Calculated properties

Task: estimate the r²SCAN+rVV10 result for the reaction O-H* + YCp3 → O-Y(C5H5)2* + CpH (first ligand exchange) on α-cristobalite SiO2(101) with 4.9 single silanols per nm² (1.63 nm² cell).
Answer: interatomic distance of the newly created Y-O bond in the reaction product 2.17 angstrom